Computed values

the dipolar dissociation (DD) channel e + CF3CH2I → I⁻ + [CF3CH2]⁺ + e (gas phase, rearranged cation) (parent molecule: 1,1,1-trifluoro-2-iodoethane) was studied in B2GP-PLYP-D3(BJ)//ωB97X-D3(BJ) (remark: not checked against measurements), where its Eth (thermochemical, 0 K) equals 8.32 eV.
Within B2GP-PLYP-D3(BJ)//ωB97X-D3(BJ), the gas-phase ion-pair formation e⁻ + Sb(OMe) → Sb⁻ + OCH3⁺ (rearranged) + e⁻ (remark: not checked against measurements) is found to have an Eth (thermochemical, 0 K) of 8.72 eV.
the gas-phase ion-pair formation e⁻ + Nb(OEt)2 → Nb(OEt)⁺ + OEt⁻ + e⁻ was studied in r2SCAN-D4//ωB97X-D3(BJ) (remark: not checked against measurements), where its Eth (thermochemical, 0 K) equals 9.51 eV.
the gas-phase ion-pair formation e⁻ + RhF → Rh⁺ + F⁻ + e⁻ was studied in CCSD(T)//ωB97X-D3(BJ) (remark: not checked against measurements; an atom's spin-orbit lowering may be too small), where its Eth (thermochemical, 0 K) equals 8.05 eV.
Within PBE0-D3(BJ)//ωB97X-D3(BJ), dissociative electron attachment to gas-phase GaHCl yielding GaH⁻ + Cl (remark: not checked against measurements) is found to have an Eth (thermochemical, 0 K) of 2.81 eV.
Within B2GP-PLYP-D3(BJ)//ωB97X-D3(BJ), the gas-phase dissociative ionization e⁻ + Sn(vinyl)2 → Sn(vinyl) + C2H3⁺ + 2 e⁻ (remark: not checked against measurements) is found to have an Eth (thermochemical, 0 K) of 11.40 eV.
Within B2GP-PLYP-D3(BJ)//ωB97X-D3(BJ), the gas-phase dissociative ionization e⁻ + SiMe3(CF3) → SiMe3 + CF3⁺ + 2 e⁻ (remark: not checked against measurements) is found to have an Eth (thermochemical, 0 K) of 13.00 eV.
the gas-phase electron-impact dissociative ionization SnH3 + e⁻ → H⁺ + SnH2 + 2e⁻ was studied in ωB97M-V//ωB97X-D3(BJ) (remark: not checked against measurements), where its Eth (thermochemical, 0 K) equals 15.49 eV.
the gas-phase ion-pair formation e⁻ + Rh(cod) → Rh⁻ + cod⁺ + e⁻ (cod: 1,5-cyclooctadiene) was studied in r2SCAN-D4//ωB97X-D3(BJ) (remark: not checked against measurements; an atom's spin-orbit lowering may be too small), where its Eth (thermochemical, 0 K) equals 10.38 eV.
Within CCSD(T)//ωB97X-D3(BJ), the gas-phase ion-pair formation e⁻ + CrO2H2 → Cr(O)H2⁺ (rearranged) + O⁻ + e⁻ (remark: not checked against measurements; some of this molecule's thresholds have a large triples correction; spin-contaminated) is found to have an Eth (thermochemical, 0 K) of 12.18 eV.
the gas-phase electron-impact dissociative ionization CF3CH2OCF2CHF2 + e⁻ → H⁺ + CHF2CF2OCHCF3 + 2e⁻ (parent molecule: 1,1,2,2-tetrafluoroethyl 2,2,2-trifluoroethyl ether) was studied in PBE0-D3(BJ)//ωB97X-D3(BJ), where its Eth (thermochemical, 0 K) equals 17.70 eV.
Within PBE0-D3(BJ)//ωB97X-D3(BJ), the gas-phase ion-pair formation e⁻ + AlCl2(NEtMe) → AlCl2⁻ + NEtMe⁺ (rearranged) + e⁻ (remark: not checked against measurements) is found to have an Eth (thermochemical, 0 K) of 6.80 eV.
Within r2SCAN-D4//ωB97X-D3(BJ), the gas-phase dissociative electron attachment e⁻ + BH2(OiPr) → BH(OiPr)⁻ + H (remark: not checked against measurements) is found to have an Eth (thermochemical, 0 K) of 4.25 eV.
Within r2SCAN-D4//ωB97X-D3(BJ), the dissociative attachment process e + N2H4 → NH2 + NH2⁻ in the gas phase (parent molecule: hydrazine) (remark: not checked against measurements) is found to have an Eth (thermochemical, 0 K) of 1.91 eV.
the gas-phase dissociative electron attachment e⁻ + WO(OH)2 → W(OH)2 + O⁻ was studied in ωB97M-V//ωB97X-D3(BJ) (remark: not checked against measurements; a ground state's spin is unsure), where its Eth (thermochemical, 0 K) equals 5.89 eV.
Within r2SCAN-D4//ωB97X-D3(BJ), the gas-phase dissociative ionization e⁻ + Fe(dmbd)(CO)2 → Fe(dmbd)(CO)⁺ + CO + 2 e⁻ (dmbd: 2,3-dimethylbutadiene) (remark: not checked against measurements; a ground state's spin is unsure) is found to have an Eth (thermochemical, 0 K) of 8.23 eV.
the gas-phase ion-pair formation e⁻ + BMeI → BMe⁺ + I⁻ + e⁻ was studied in ωB97M-V//ωB97X-D3(BJ) (remark: not checked against measurements), where its Eth (thermochemical, 0 K) equals 8.14 eV.
Within B2GP-PLYP-D3(BJ)//ωB97X-D3(BJ), the gas-phase ion-pair formation e⁻ + SnMe3(OAc) → SnMe2(OAc)⁺ + CH3⁻ + e⁻ (remark: not checked against measurements) is found to have an Eth (thermochemical, 0 K) of 8.82 eV.
Within r2SCAN-D4//ωB97X-D3(BJ), the gas-phase dissociative ionization e⁻ + SbMe2 → SbMe + CH3⁺ + 2 e⁻ (remark: not checked against measurements) is found to have an Eth (thermochemical, 0 K) of 12.25 eV.
the gas-phase dissociative electron attachment e⁻ + TiCp(NMe2) → Ti(NMe2)⁻ + Cp was studied in ωB97M-V//ωB97X-D3(BJ) (remark: not checked against measurements), where its Eth (thermochemical, 0 K) equals 3.60 eV.
Within PBE0-D3(BJ)//ωB97X-D3(BJ), the gas-phase dissociative ionization e⁻ + MoCp2Me2 → MoCpMe2 + Cp⁺ + 2 e⁻ (remark: not checked against measurements; a ground state's spin is unsure) is found to have an Eth (thermochemical, 0 K) of 11.76 eV.
e + OsF5 → F + OsF4+ + 2e (dissociative ionization, gas phase) was studied in PBE0-D3(BJ)//ωB97X-D3(BJ) (remark: not checked against measurements; a ground state's spin is unsure), where its Eth (thermochemical, 0 K) equals 14.24 eV.
Within B2GP-PLYP-D3(BJ)//ωB97X-D3(BJ), the gas-phase dissociative ionization e⁻ + TiCl(NMe2)2 → TiCl(NMe2) + NMe2⁺ + 2 e⁻ (remark: not checked against measurements; a ground state's spin is unsure; the ion is taken intact, though it has a lower isomer) is found to have an Eth (thermochemical, 0 K) of 12.44 eV.
the electron-attachment-induced cleavage of vapor-phase C2F3Br into neutral CF2CBr and the atomic fluorine anion (parent molecule: bromotrifluoroethylene) was studied in B2GP-PLYP-D3(BJ)//ωB97X-D3(BJ) (remark: not checked against measurements), where its Eth (thermochemical, 0 K) equals 1.58 eV.